rhombohedral In$_{2}$S$_{3}$ in R-3 | DFT (r2SCAN) | closest In–S contact distance: 2.58 angstrom
LaCuAsF in P4/nmm | DFT (r2SCAN) | closest Cu–As contact distance: 2.49 angstrom | closest La–F contact distance: 2.58 angstrom
orthorhombic BaZrO$_{3}$ in Imma | DFT (r2SCAN) | closest Zr–O contact distance: 2.10 angstrom | closest Ba–O contact distance: 2.92 angstrom
hexagonal MgTe in P6$_{3}$/m | r2SCAN+rVV10 | closest Mg–Te contact distance: 2.76 angstrom